Relaxed structures from a DFT study of Mn substituting for Al at the coincidence interface of Al3Sc(111) with N-terminated wurtzite AlN(000-1)

They can include metastable forms and reference structures, such as a clean host or a free molecule. Learned potentials proposed many of the starting structures, and made any amorphous part.

A slab (Al132MnN52Sc27, net moment 9.6 μB), relaxed in r2SCAN with the first 42 atoms held:
212
Lattice="11.5584 0 0 -5.7792 10.0099 0 0 0 37.7" pbc="T T F"
N 8.093 0.797 13.529
N -0.288 1.554 13.53
Al 9.463 2.091 13.466
N 9.018 3.924 13.533
N 5.02 0.044 13.587
N 2.839 2.342 13.647
N 5.932 3.157 13.574
N 0.586 4.606 13.583
N 3.678 5.422 13.57
N 6.767 6.238 13.65
N -1.651 6.96 13.588
N 1.432 7.695 13.643
N 4.521 8.515 13.576
N -3.883 9.276 13.588
Al 3.24 0.523 14.183
Al 6.345 1.363 14.18
Al 1.031 2.829 14.208
Al 4.173 3.673 14.19
Al 7.252 4.425 14.202
Al -1.172 5.153 14.186
Al 1.919 5.875 14.188
Al 4.947 6.727 14.184
Al -3.413 7.491 14.183
Al -0.34 8.261 14.179
Al 2.761 9.023 14.195
Al 5.872 9.765 14.184
Al -2.12 7.066 16.731
Al -3.563 9.593 16.725
Al -0.656 9.577 16.728
Al 6.552 2.018 16.8
Al 0.74 2.106 16.828
Sc 3.612 2.074 16.824
Al 5.075 4.538 16.765
Al 7.989 4.525 16.83
Al -0.712 4.599 16.801
Al 2.209 4.629 16.763
Sc 6.587 7.032 16.822
Sc 0.801 7.121 16.827
Al 3.72 7.064 16.758
Al 2.271 9.589 16.826
Al 5.16 9.605 16.795
Sc 9.444 2.069 16.915
N 3.24 0.551 6.542
N 4.124 3.631 6.534
N 1.892 5.927 6.54
N 5.008 6.716 6.501
N -3.433 7.481 6.542
N -0.328 8.248 6.52
N 6.351 1.312 6.553
N 0.997 2.846 6.59
N 7.237 4.399 6.554
N -1.214 5.17 6.566
N 2.786 9.017 6.559
N 5.895 9.795 6.615
Al 5.07 0.016 6.835
N 9.461 2.089 6.814
Al 0.518 4.604 6.849
Al -1.601 6.952 6.843
Al 4.616 8.488 6.845
Al 8.087 0.833 6.873
Al -0.296 1.562 6.859
Al 2.733 2.362 6.863
Al 5.918 3.053 6.857
Al 9.06 3.909 6.875
Al 3.72 5.473 6.853
Al 6.728 6.217 6.851
Al 1.393 7.744 6.859
Al -3.929 9.295 6.878
N 4.981 0.037 8.81
Al 9.452 2.083 8.833
N 2.843 2.329 8.798
N 5.895 3.166 8.797
N 0.59 4.684 8.816
N 3.657 5.402 8.799
N 6.806 6.215 8.793
N -1.682 6.985 8.814
N 1.465 7.715 8.797
N 4.523 8.494 8.816
N -3.842 9.263 8.815
N 8.104 0.757 8.889
N 8.976 3.917 8.889
N -0.308 1.581 8.967
Al 6.318 1.326 9.183
Al 1.042 2.874 9.185
Al -1.202 5.192 9.195
Al 5 6.709 9.203
Al -0.334 8.254 9.205
Al 5.893 9.766 9.172
Al 3.244 0.541 9.296
Al 4.125 3.63 9.287
Al 7.218 4.434 9.29
Al 1.899 5.936 9.291
Al -3.424 7.479 9.295
Al 2.779 8.988 9.296
N 6.309 1.343 11.149
N 3.227 0.55 11.217
N 1.07 2.87 11.162
N 4.128 3.632 11.203
N 7.208 4.443 11.202
N -1.182 5.19 11.159
N 1.904 5.94 11.21
N 5.007 6.704 11.169
N -3.436 7.475 11.218
N -0.317 8.253 11.18
N 2.762 8.981 11.209
N 5.908 9.738 11.151
Al 8.073 0.78 11.544
Al -0.274 1.557 11.458
N 9.448 2.096 11.455
Al 5.015 0.04 11.64
Al 9.009 3.948 11.551
Al 0.578 4.636 11.643
Al -1.644 6.965 11.643
Al 4.556 8.501 11.639
Al 2.809 2.349 11.678
Al 5.908 3.131 11.657
Al 3.682 5.429 11.652
Al 6.768 6.224 11.681
Al 1.436 7.714 11.678
Al -3.891 9.273 11.657
Sc 0.806 0.428 19.222
Al 3.676 0.387 19.169
Sc 6.567 0.368 19.221
Al 9.471 0.383 19.202
Al -0.662 2.932 19.205
Al 2.207 2.934 19.171
Al 5.119 2.895 19.152
Al 7.976 2.897 19.205
Sc -2.147 5.419 19.223
Al 0.767 5.409 19.152
Sc 3.67 5.409 19.223
Al 6.543 5.382 19.173
Al -3.547 7.926 19.171
Al -0.682 7.912 19.169
Al 2.255 7.909 19.17
Al 5.121 7.923 19.15
Al -0.654 1.237 21.567
Al 2.224 1.241 21.559
Al 5.114 1.231 21.554
Al 8.004 1.231 21.566
Al -2.115 3.748 21.568
Al 3.666 3.746 21.559
Sc 6.548 3.732 21.556
Sc 0.782 3.753 21.552
Al -3.562 6.242 21.561
Al -0.669 6.246 21.553
Al 2.234 6.242 21.557
Al 5.116 6.239 21.561
Al -4.993 8.747 21.559
Sc -2.106 8.744 21.554
Al 0.784 8.74 21.555
Sc 3.676 8.74 21.553
Al 0.781 2.066 23.916
Sc 3.67 2.073 23.916
Al 6.563 2.077 23.938
Sc 9.453 2.074 23.931
Al -0.658 4.571 23.932
Al 2.227 4.58 23.925
Al 5.113 4.578 23.92
Al 7.997 4.571 23.921
Al -2.11 7.077 23.92
Sc 0.784 7.077 23.911
Al 3.677 7.071 23.915
Sc 6.562 7.074 23.941
Al -3.559 9.578 23.911
Al -0.66 9.578 23.928
Al 2.227 9.582 23.931
Al 5.119 9.579 23.92
Sc 0.781 0.397 26.276
Al 3.668 0.378 26.258
Sc 6.571 0.411 26.288
Al 9.462 0.415 26.309
Al -0.681 2.898 26.312
Al 2.237 2.897 26.277
Al 5.13 2.933 26.278
Al 7.999 2.918 26.323
Sc -2.127 5.394 26.252
Al 0.761 5.448 26.328
Sc 3.672 5.416 26.293
Al 6.561 5.386 26.316
Al -3.542 7.907 26.314
Al -0.684 7.878 26.3
Al 2.243 7.916 26.264
Al 5.113 7.915 26.306
Al 4.979 1.33 28.472
Al 0.748 8.553 28.477
Sc 0.829 3.709 28.583
Al -3.525 6.226 28.65
Al 2.191 1.214 28.677
Al 8.188 1.382 28.681
Al 3.672 3.8 28.7
Mn -0.655 6.215 28.655
Al 2.196 6.234 28.688
Al 5.096 6.231 28.693
Al -4.986 8.747 28.666
Sc -2.07 8.8 28.736
Sc 3.633 8.759 28.658
Al -0.657 1.237 28.778
Sc 6.535 3.717 28.79
Al -2.045 3.792 28.769
Al 6.435 0.341 30.412
Sc 3.808 2.001 30.941
Al -2.12 6.736 30.881
Al 0.836 2.056 31.025
Al -0.439 4.66 30.987
Al 3.695 7.029 31.019
Sc 6.583 7.003 31.012
Sc 0.777 7.283 30.995
Al 5.229 9.565 30.966
Al 2.236 4.605 31.141
Al 4.921 4.653 31.131
Al -3.688 9.623 31.098

A slab (Al132MnN52Sc27, net moment 10.4 μB), relaxed in r2SCAN with the first 42 atoms held:
212
Lattice="11.5584 0 0 -5.7792 10.0099 0 0 0 37.7" pbc="T T F"
N 8.093 0.797 13.529
N -0.288 1.554 13.53
Al 9.463 2.091 13.466
N 9.018 3.924 13.533
N 5.02 0.044 13.587
N 2.839 2.342 13.647
N 5.932 3.157 13.574
N 0.586 4.606 13.583
N 3.678 5.422 13.57
N 6.767 6.238 13.65
N -1.651 6.96 13.588
N 1.432 7.695 13.643
N 4.521 8.515 13.576
N -3.883 9.276 13.588
Al 3.24 0.523 14.183
Al 6.345 1.363 14.18
Al 1.031 2.829 14.208
Al 4.173 3.673 14.19
Al 7.252 4.425 14.202
Al -1.172 5.153 14.186
Al 1.919 5.875 14.188
Al 4.947 6.727 14.184
Al -3.413 7.491 14.183
Al -0.34 8.261 14.179
Al 2.761 9.023 14.195
Al 5.872 9.765 14.184
Al -2.12 7.066 16.731
Al -3.563 9.593 16.725
Al -0.656 9.577 16.728
Al 6.552 2.018 16.8
Al 0.74 2.106 16.828
Sc 3.612 2.074 16.824
Al 5.075 4.538 16.765
Al 7.989 4.525 16.83
Al -0.712 4.599 16.801
Al 2.209 4.629 16.763
Sc 6.587 7.032 16.822
Sc 0.801 7.121 16.827
Al 3.72 7.064 16.758
Al 2.271 9.589 16.826
Al 5.16 9.605 16.795
Sc 9.444 2.069 16.915
N 3.24 0.551 6.541
N 4.124 3.631 6.534
N 1.892 5.927 6.54
N 5.008 6.716 6.501
N -3.432 7.481 6.542
N -0.328 8.248 6.52
N 6.351 1.312 6.553
N 0.998 2.846 6.59
N 7.237 4.399 6.554
N -1.213 5.17 6.565
N 2.786 9.017 6.559
N 5.895 9.795 6.615
Al 5.07 0.016 6.835
N 9.461 2.09 6.814
Al 0.519 4.604 6.849
Al -1.601 6.952 6.842
Al 4.616 8.488 6.844
Al 8.088 0.833 6.873
Al -0.296 1.562 6.859
Al 2.733 2.363 6.863
Al 5.918 3.053 6.857
Al 9.06 3.909 6.875
Al 3.721 5.473 6.853
Al 6.728 6.217 6.851
Al 1.394 7.744 6.859
Al -3.929 9.295 6.877
N 4.982 0.037 8.81
Al 9.453 2.083 8.832
N 2.843 2.329 8.798
N 5.895 3.166 8.797
N 0.59 4.684 8.816
N 3.657 5.402 8.799
N 6.806 6.215 8.793
N -1.681 6.985 8.814
N 1.465 7.715 8.797
N 4.523 8.494 8.816
N -3.842 9.263 8.815
N 8.104 0.757 8.889
N 8.976 3.917 8.888
N -0.307 1.581 8.965
Al 6.319 1.326 9.183
Al 1.042 2.874 9.185
Al -1.202 5.192 9.195
Al 5 6.709 9.203
Al -0.334 8.254 9.205
Al 5.893 9.766 9.172
Al 3.244 0.541 9.296
Al 4.126 3.63 9.287
Al 7.218 4.434 9.29
Al 1.899 5.936 9.291
Al -3.424 7.479 9.295
Al 2.779 8.988 9.296
N 6.309 1.343 11.149
N 3.227 0.55 11.218
N 1.07 2.87 11.162
N 4.128 3.632 11.203
N 7.208 4.443 11.202
N -1.181 5.19 11.159
N 1.904 5.939 11.21
N 5.007 6.704 11.169
N -3.436 7.475 11.218
N -0.317 8.253 11.18
N 2.762 8.981 11.21
N 5.909 9.738 11.151
Al 8.073 0.78 11.544
Al -0.273 1.557 11.46
N 9.448 2.096 11.456
Al 5.015 0.04 11.64
Al 9.009 3.947 11.551
Al 0.578 4.636 11.643
Al -1.644 6.965 11.643
Al 4.556 8.501 11.639
Al 2.809 2.349 11.678
Al 5.908 3.131 11.656
Al 3.682 5.429 11.652
Al 6.768 6.224 11.681
Al 1.436 7.714 11.678
Al -3.891 9.273 11.657
Sc 0.805 0.429 19.223
Al 3.676 0.388 19.168
Sc 6.567 0.367 19.22
Al 9.471 0.384 19.203
Al -0.662 2.932 19.206
Al 2.207 2.934 19.171
Al 5.119 2.895 19.151
Al 7.976 2.897 19.205
Sc -2.148 5.419 19.223
Al 0.766 5.408 19.151
Sc 3.67 5.409 19.225
Al 6.543 5.381 19.172
Al -3.547 7.926 19.17
Al -0.684 7.912 19.167
Al 2.255 7.909 19.17
Al 5.121 7.923 19.151
Sc -2.107 8.745 21.549
Al -0.654 1.238 21.568
Al 2.224 1.241 21.559
Al 5.114 1.232 21.551
Al 8.005 1.232 21.565
Al -2.115 3.748 21.569
Al 3.667 3.745 21.558
Sc 6.548 3.733 21.557
Sc 0.782 3.752 21.552
Al -3.56 6.24 21.563
Al -0.671 6.244 21.553
Al 2.234 6.241 21.558
Al 5.117 6.239 21.564
Al -4.993 8.748 21.56
Al 0.785 8.739 21.551
Sc 3.677 8.739 21.552
Al 0.78 2.071 23.922
Sc 3.67 2.074 23.917
Al 6.564 2.081 23.93
Sc 9.453 2.073 23.936
Al -0.664 4.571 23.93
Al 2.23 4.578 23.924
Al 5.115 4.578 23.924
Al 8.004 4.572 23.928
Al -2.111 7.07 23.915
Sc 0.784 7.076 23.911
Al 3.679 7.071 23.916
Sc 6.563 7.074 23.945
Al -3.559 9.579 23.91
Al -0.659 9.583 23.911
Al 2.233 9.582 23.925
Al 5.12 9.582 23.921
Sc 0.779 0.401 26.285
Al 3.664 0.385 26.253
Sc 6.568 0.417 26.251
Al 9.46 0.415 26.31
Al -0.686 2.896 26.323
Al 2.238 2.894 26.289
Al 5.129 2.932 26.282
Al 8.007 2.918 26.328
Sc -2.105 5.407 26.277
Al 0.786 5.426 26.284
Sc 3.674 5.415 26.302
Al 6.569 5.381 26.315
Al -3.542 7.909 26.306
Al -0.669 7.909 26.257
Al 2.243 7.916 26.264
Al 5.118 7.916 26.309
Al 5.007 1.307 28.484
Al 0.785 8.642 28.476
Sc 0.806 3.737 28.602
Al 2.203 1.208 28.692
Al 8.144 1.333 28.673
Al 3.675 3.784 28.715
Al -3.528 6.21 28.676
Al -0.65 6.24 28.662
Al 2.243 6.237 28.692
Al 5.112 6.225 28.696
Al -4.976 8.745 28.671
Sc -2.058 8.771 28.674
Sc 3.65 8.752 28.667
Al -0.669 1.241 28.82
Al -2.079 3.746 28.778
Sc 6.543 3.715 28.788
Al 6.414 0.334 30.493
Al 0.877 2.02 31.028
Sc 3.847 1.978 30.959
Mn -0.495 4.564 31.011
Al -2.095 6.812 30.957
Al 3.718 7.022 31.03
Sc 6.603 6.974 31.011
Sc 0.783 7.281 30.965
Al 5.273 9.541 30.983
Al 2.221 4.602 31.128
Al 4.908 4.641 31.137
Al -3.633 9.57 31.076

A slab (Al132MnN52Sc27, net moment 9.6 μB), relaxed in r2SCAN with the first 42 atoms held:
212
Lattice="11.5584 0 0 -5.7792 10.0099 0 0 0 37.7" pbc="T T F"
N 8.093 0.797 13.529
N -0.288 1.554 13.53
Al 9.463 2.091 13.466
N 9.018 3.924 13.533
N 5.02 0.044 13.587
N 2.839 2.342 13.647
N 5.932 3.157 13.574
N 0.586 4.606 13.583
N 3.678 5.422 13.57
N 6.767 6.238 13.65
N -1.651 6.96 13.588
N 1.432 7.695 13.643
N 4.521 8.515 13.576
N -3.883 9.276 13.588
Al 3.24 0.523 14.183
Al 6.345 1.363 14.18
Al 1.031 2.829 14.208
Al 4.173 3.673 14.19
Al 7.252 4.425 14.202
Al -1.172 5.153 14.186
Al 1.919 5.875 14.188
Al 4.947 6.727 14.184
Al -3.413 7.491 14.183
Al -0.34 8.261 14.179
Al 2.761 9.023 14.195
Al 5.872 9.765 14.184
Al -2.12 7.066 16.731
Al -3.563 9.593 16.725
Al -0.656 9.577 16.728
Al 6.552 2.018 16.8
Al 0.74 2.106 16.828
Sc 3.612 2.074 16.824
Al 5.075 4.538 16.765
Al 7.989 4.525 16.83
Al -0.712 4.599 16.801
Al 2.209 4.629 16.763
Sc 6.587 7.032 16.822
Sc 0.801 7.121 16.827
Al 3.72 7.064 16.758
Al 2.271 9.589 16.826
Al 5.16 9.605 16.795
Sc 9.444 2.069 16.915
N 3.24 0.551 6.542
N 4.124 3.631 6.534
N 1.892 5.927 6.54
N 5.008 6.716 6.5
N -3.433 7.481 6.542
N -0.328 8.248 6.52
N 6.351 1.312 6.553
N 0.998 2.846 6.591
N 7.237 4.399 6.554
N -1.213 5.17 6.565
N 2.786 9.017 6.56
N 5.895 9.795 6.617
Al 5.07 0.016 6.836
N 9.461 2.089 6.814
Al 0.518 4.604 6.85
Al -1.601 6.952 6.843
Al 4.616 8.488 6.845
Al 8.087 0.833 6.873
Al -0.296 1.562 6.86
Al 2.733 2.362 6.863
Al 5.918 3.053 6.857
Al 9.06 3.909 6.875
Al 3.721 5.473 6.853
Al 6.728 6.217 6.851
Al 1.393 7.744 6.859
Al -3.929 9.295 6.878
N 4.982 0.037 8.81
Al 9.452 2.083 8.833
N 2.843 2.329 8.798
N 5.895 3.166 8.797
N 0.59 4.684 8.816
N 3.657 5.402 8.799
N 6.806 6.215 8.793
N -1.682 6.985 8.814
N 1.465 7.715 8.797
N 4.523 8.493 8.816
N -3.842 9.263 8.815
N 8.104 0.757 8.889
N 8.976 3.917 8.888
N -0.308 1.581 8.966
Al 6.318 1.326 9.183
Al 1.042 2.874 9.185
Al -1.202 5.192 9.195
Al 5 6.709 9.204
Al -0.334 8.254 9.206
Al 5.893 9.766 9.171
Al 3.244 0.541 9.296
Al 4.125 3.629 9.287
Al 7.218 4.434 9.29
Al 1.899 5.936 9.292
Al -3.424 7.479 9.296
Al 2.779 8.988 9.296
N 6.309 1.343 11.149
N 3.227 0.55 11.218
N 1.07 2.87 11.162
N 4.128 3.632 11.203
N 7.208 4.443 11.202
N -1.182 5.19 11.159
N 1.904 5.939 11.21
N 5.007 6.704 11.169
N -3.436 7.474 11.218
N -0.317 8.253 11.18
N 2.762 8.981 11.209
N 5.908 9.738 11.15
Al 8.073 0.78 11.544
Al -0.274 1.557 11.458
N 9.448 2.096 11.456
Al 5.014 0.04 11.64
Al 9.009 3.948 11.551
Al 0.578 4.636 11.643
Al -1.644 6.965 11.643
Al 4.556 8.501 11.639
Al 2.809 2.349 11.678
Al 5.908 3.13 11.657
Al 3.682 5.429 11.652
Al 6.768 6.224 11.681
Al 1.436 7.714 11.678
Al -3.891 9.273 11.657
Sc 0.805 0.428 19.223
Al 3.676 0.388 19.169
Sc 6.567 0.367 19.22
Al 9.471 0.384 19.202
Al -0.662 2.931 19.206
Al 2.207 2.933 19.171
Al 5.119 2.895 19.151
Al 7.976 2.897 19.205
Sc -2.148 5.419 19.224
Al 0.766 5.408 19.151
Sc 3.67 5.409 19.224
Al 6.543 5.381 19.172
Al -3.547 7.925 19.17
Al -0.684 7.911 19.167
Al 2.255 7.909 19.17
Al 5.121 7.923 19.151
Al -0.653 1.238 21.569
Al 2.224 1.242 21.558
Al 5.113 1.232 21.55
Al 8.006 1.233 21.565
Al -2.115 3.748 21.57
Al 3.667 3.745 21.557
Sc 6.548 3.733 21.555
Sc 0.782 3.752 21.552
Al -3.561 6.241 21.564
Al -0.672 6.244 21.554
Al 2.234 6.241 21.557
Al 5.116 6.239 21.564
Al -4.994 8.748 21.561
Sc -2.107 8.745 21.55
Al 0.785 8.739 21.552
Sc 3.677 8.74 21.551
Al 0.779 2.07 23.923
Sc 3.669 2.074 23.917
Al 6.564 2.081 23.93
Sc 9.454 2.074 23.935
Al -0.664 4.571 23.932
Al 2.23 4.578 23.922
Al 5.112 4.578 23.921
Al 8.003 4.573 23.927
Al -2.111 7.071 23.916
Sc 0.785 7.075 23.912
Al 3.679 7.069 23.915
Sc 6.561 7.074 23.946
Al -3.559 9.579 23.911
Al -0.658 9.584 23.911
Al 2.234 9.581 23.924
Al 5.12 9.58 23.921
Sc 0.782 0.397 26.287
Al 3.667 0.384 26.253
Sc 6.573 0.419 26.25
Al 9.466 0.413 26.312
Al -0.685 2.894 26.321
Al 2.239 2.89 26.294
Al 5.125 2.93 26.279
Al 8.004 2.92 26.32
Sc -2.104 5.407 26.283
Al 0.789 5.426 26.283
Sc 3.672 5.411 26.299
Al 6.567 5.379 26.312
Al -3.542 7.907 26.309
Al -0.671 7.917 26.251
Al 2.247 7.912 26.264
Al 5.114 7.915 26.308
Al 5.011 1.311 28.474
Al 0.799 8.642 28.466
Sc 0.792 3.737 28.595
Al -0.647 6.261 28.629
Al 2.208 1.21 28.687
Al 8.164 1.343 28.666
Al 3.658 3.764 28.735
Al -3.555 6.214 28.656
Al 2.235 6.226 28.726
Al 5.098 6.211 28.694
Al -4.978 8.733 28.676
Sc 3.658 8.745 28.671
Sc -2.048 8.768 28.686
Al -0.651 1.232 28.821
Sc 6.548 3.712 28.772
Al -2.076 3.762 28.816
Al 6.437 0.346 30.473
Al -2.165 6.778 30.934
Sc 3.882 1.915 30.974
Al 0.923 2.037 31.046
Al -0.439 4.71 30.986
Al 3.641 6.956 31.037
Sc 6.56 6.96 31.007
Sc 0.744 7.347 30.962
Al 5.264 9.555 30.986
Mn 2.196 4.551 31.087
Al 4.879 4.602 31.069
Al -3.643 9.538 31.08

A slab (Al132MnN52Sc27, net moment 9.8 μB), relaxed in r2SCAN with the first 42 atoms held:
212
Lattice="11.5584 0 0 -5.7792 10.0099 0 0 0 37.7" pbc="T T F"
N 8.093 0.797 13.529
N -0.288 1.554 13.53
Al 9.463 2.091 13.466
N 9.018 3.924 13.533
N 5.02 0.044 13.587
N 2.839 2.342 13.647
N 5.932 3.157 13.574
N 0.586 4.606 13.583
N 3.678 5.422 13.57
N 6.767 6.238 13.65
N -1.651 6.96 13.588
N 1.432 7.695 13.643
N 4.521 8.515 13.576
N -3.883 9.276 13.588
Al 3.24 0.523 14.183
Al 6.345 1.363 14.18
Al 1.031 2.829 14.208
Al 4.173 3.673 14.19
Al 7.252 4.425 14.202
Al -1.172 5.153 14.186
Al 1.919 5.875 14.188
Al 4.947 6.727 14.184
Al -3.413 7.491 14.183
Al -0.34 8.261 14.179
Al 2.761 9.023 14.195
Al 5.872 9.765 14.184
Al -2.12 7.066 16.731
Al -3.563 9.593 16.725
Al -0.656 9.577 16.728
Al 6.552 2.018 16.8
Al 0.74 2.106 16.828
Sc 3.612 2.074 16.824
Al 5.075 4.538 16.765
Al 7.989 4.525 16.83
Al -0.712 4.599 16.801
Al 2.209 4.629 16.763
Sc 6.587 7.032 16.822
Sc 0.801 7.121 16.827
Al 3.72 7.064 16.758
Al 2.271 9.589 16.826
Al 5.16 9.605 16.795
Sc 9.444 2.069 16.915
N 3.24 0.55 6.542
N 4.124 3.631 6.534
N 1.892 5.927 6.54
N 5.008 6.716 6.501
N -3.433 7.481 6.542
N -0.328 8.248 6.52
N 6.351 1.312 6.554
N 0.998 2.846 6.589
N 7.237 4.399 6.554
N -1.214 5.17 6.566
N 2.786 9.017 6.559
N 5.895 9.795 6.614
Al 5.07 0.016 6.836
N 9.461 2.089 6.814
Al 0.519 4.604 6.849
Al -1.601 6.952 6.843
Al 4.616 8.488 6.844
Al 8.087 0.833 6.873
Al -0.296 1.562 6.859
Al 2.733 2.363 6.863
Al 5.918 3.054 6.857
Al 9.06 3.909 6.875
Al 3.721 5.473 6.853
Al 6.728 6.217 6.851
Al 1.394 7.744 6.859
Al -3.929 9.295 6.878
N 4.981 0.037 8.81
Al 9.453 2.083 8.832
N 2.842 2.329 8.798
N 5.895 3.166 8.797
N 0.591 4.684 8.816
N 3.657 5.402 8.799
N 6.806 6.215 8.793
N -1.682 6.985 8.815
N 1.465 7.715 8.797
N 4.523 8.494 8.816
N -3.842 9.263 8.815
N 8.104 0.757 8.889
N 8.976 3.916 8.889
N -0.307 1.581 8.965
Al 6.319 1.326 9.182
Al 1.042 2.874 9.186
Al -1.202 5.192 9.194
Al 5 6.709 9.203
Al -0.334 8.254 9.205
Al 5.893 9.767 9.173
Al 3.244 0.541 9.296
Al 4.125 3.63 9.287
Al 7.218 4.434 9.29
Al 1.899 5.936 9.291
Al -3.424 7.479 9.295
Al 2.779 8.988 9.296
N 6.309 1.343 11.149
N 3.227 0.55 11.217
N 1.07 2.87 11.162
N 4.128 3.632 11.203
N 7.208 4.442 11.202
N -1.182 5.19 11.159
N 1.904 5.939 11.21
N 5.007 6.704 11.169
N -3.436 7.475 11.218
N -0.317 8.253 11.18
N 2.762 8.981 11.209
N 5.908 9.738 11.151
Al 8.073 0.78 11.543
Al -0.273 1.557 11.461
N 9.448 2.096 11.456
Al 5.015 0.041 11.64
Al 9.009 3.947 11.55
Al 0.578 4.636 11.643
Al -1.644 6.965 11.642
Al 4.556 8.501 11.639
Al 2.809 2.349 11.679
Al 5.908 3.131 11.656
Al 3.682 5.429 11.652
Al 6.768 6.224 11.681
Al 1.436 7.714 11.678
Al -3.891 9.273 11.657
Sc 0.806 0.429 19.222
Al 3.675 0.387 19.169
Sc 6.567 0.367 19.22
Al 9.471 0.384 19.203
Al -0.663 2.931 19.205
Al 2.206 2.933 19.171
Al 5.119 2.895 19.153
Al 7.975 2.896 19.205
Sc -2.148 5.419 19.222
Al 0.767 5.409 19.151
Sc 3.67 5.409 19.223
Al 6.543 5.383 19.174
Al -3.548 7.925 19.172
Al -0.684 7.912 19.168
Al 2.256 7.909 19.171
Al 5.121 7.923 19.151
Sc 0.781 3.752 21.546
Al -0.669 6.246 21.55
Al -0.653 1.236 21.569
Al 2.224 1.241 21.561
Al 5.114 1.232 21.555
Al 8.005 1.232 21.566
Al -2.115 3.745 21.567
Al 3.667 3.744 21.558
Sc 6.548 3.733 21.561
Al -3.564 6.243 21.561
Al 2.236 6.241 21.555
Al 5.117 6.239 21.561
Al -4.994 8.748 21.56
Sc -2.107 8.745 21.558
Al 0.784 8.74 21.552
Sc 3.676 8.74 21.554
Al 0.78 2.068 23.918
Sc 3.673 2.07 23.923
Al 6.561 2.077 23.939
Sc 9.449 2.075 23.938
Al -0.66 4.57 23.916
Al 2.234 4.576 23.911
Al 5.116 4.579 23.924
Al 7.996 4.573 23.931
Al -2.114 7.078 23.921
Sc 0.783 7.078 23.907
Al 3.68 7.069 23.911
Sc 6.562 7.074 23.943
Al -3.557 9.575 23.922
Al -0.66 9.585 23.923
Al 2.227 9.584 23.928
Al 5.121 9.581 23.919
Sc -2.086 5.394 26.236
Sc 0.775 0.399 26.279
Al 3.659 0.366 26.279
Sc 6.572 0.419 26.275
Al 9.461 0.417 26.312
Al -0.678 2.894 26.314
Al 2.243 2.889 26.287
Al 5.134 2.935 26.292
Al 8.003 2.927 26.343
Al 0.798 5.414 26.261
Sc 3.673 5.412 26.281
Al -0.682 7.915 26.269
Al 2.243 7.913 26.261
Al 5.127 7.909 26.309
Al 6.584 5.391 26.361
Al -3.536 7.889 26.358
Al 4.981 1.306 28.486
Al 0.793 8.61 28.479
Sc 0.819 3.74 28.57
Al -0.64 6.233 28.57
Mn 7.939 6.219 28.575
Sc 3.65 8.758 28.646
Al 2.183 1.204 28.695
Al 8.169 1.352 28.69
Al 3.669 3.791 28.697
Al 2.265 6.232 28.671
Al 5.142 6.227 28.694
Al -4.954 8.703 28.67
Al -0.654 1.246 28.78
Sc 6.522 3.687 28.827
Al -2.103 3.827 28.806
Sc -2.038 8.762 28.812
Al 6.416 0.32 30.462
Al -2.182 6.33 30.737
Sc 0.732 7.178 30.921
Al 5.219 9.566 30.941
Sc 3.82 2 30.956
Al 3.681 7.041 31.019
Sc 6.582 7.023 31.018
Al 0.832 2.044 31.051
Al -0.388 4.48 31.092
Al 2.256 4.601 31.117
Al 4.92 4.669 31.13
Al -3.713 9.652 31.124
